According to PBE, the (100) surface plane of löllingite-type ruthenium diarsenide (8.1 Å thick layer) has a surface formation energy of 1.9 J/m^2.
According to PET-OMAD-S (machine-learned potential), the (10-10) surface of Li4SrP2 in R-3m (3.7 Å film) has a surface formation energy of 0.9 J/m^2.
According to PBE+D3, the (110) surface plane of beta-strontium disilicide (7.9 Å thick layer) (remark: doubtful: it includes the strain energy of another functional's geometry) has a surface formation energy of 0.9 J/m^2.
At the PBEsol level, the (111) surface of Rh in Fm-3m (8.7 Å film) shows a surface formation energy of 2.5 J/m^2.
According to LDA, the (10-10) surface plane of PdCo in P-3m1 (4.5 Å thick layer) has a surface formation energy of 2.1 J/m^2.
According to rigid-ion Morse (force field), the (100) surface of MgGeO3 in C2/m (6.2 Å film) has a surface formation energy of 0.7 J/m^2.
At the PBEsol level, the (001) surface plane of C54 titanium disilicide (4.3 Å thick layer) shows a surface formation energy of 2.1 J/m^2.
At the PBEsol level, the (010) surface plane of monoclinic caustic soda (6.7 Å thick layer) shows a surface formation energy of 0.4 J/m^2.
At the PBE level, the (11-20) surface plane of Hf4N3 in R3m (8.0 Å thick layer) shows a surface formation energy of 2.3 J/m^2.
At the PBE level, the (11-20) surface plane of YKS2 in R-3m (8.1 Å thick layer) shows a surface formation energy of 0.6 J/m^2.
At the MACE-MPA-0 (machine-learned potential) level, the (111) surface of Co in Fm-3m (16.0 Å film) shows a surface formation energy of 2.3 J/m^2. In the lab, Co (Fm-3m) shows a mean surface energy of 1.95 J/m² (solid at melting point).
At the LDA level, the (100) surface plane of D022 titanium trialuminide (5.7 Å thick layer) (remark: doubtful: it includes the strain energy of another functional's geometry) shows a surface formation energy of 2.1 J/m^2.